crystal & space group & system & method & remark & isotropically averaged refractive index n(λ → ∞) & experiment \\
\hline
CuAu-ordered Ga2PAs & P-4m2 & -2% biaxial strain in the (001) plane & GGA-PBEsol & doubtful & 3.459 & - \\
monoclinic Zn2CdMgO4 & Pm, #6 & biaxial ε∥ = +2%, (010) plane & GGA-PBEsol & doubtful & 2.313 & - \\
ZnSiO3 & Ibam & - & r²SCAN & - & 1.602 & ZnSiO3 (amorphous): refractive index = 1.65 (at 589 nm) \\